DFT results

Compound; Symmetry; Theory; Remark; ΔH_f [eV/atom]
ordered Sn0.3125Ge0.4375Si0.25; P3m1; GGA-PBE; doubtful: it includes the strain energy of another functional's geometry; 0.12